Computed values

ScPt2Cd in P4/mmm, at 5 GPa by TM => density of states within about 0.2 eV of the Fermi level 0.267 states/eV per atom, mean Fermi velocity 7.893 10⁵ m/s